compound  symmetry  functional  formation energy [eV per atom]
tetragonal HfZnN₂  I4̄2d, No. 122  PBEsol  -0.96